Simulation summary

In4Ga2AlAs7 (space group R3m), neutral vacant In site (Va_In) (site 3 of 4), 56-atom supercell, referenced to the pure elements / r2SCAN (remark: doubtful) / energy of formation: 3.38 eV
LaPd3S4 (space group Pm-3n), neutral B interstitial, 32-atom cell, from the pure elements / PBEsol / energy of formation: 1.97 eV
SnGe5Si8 (space group R3m), neutral antisite Sn on the Ge sublattice (Sn_Ge) (site 1 of 5), 42-atom supercell, referenced to the pure elements / HSE06 (remark: doubtful: it includes the strain energy of another functional's geometry) / energy of formation: 0.46 eV
CaAgBi (space group Cmc21), neutral vacant Ag site (Va_Ag), 24-atom supercell, referenced to the pure elements / LDA (remark: doubtful: it includes the strain energy of another functional's geometry) / energy of formation: 0.39 eV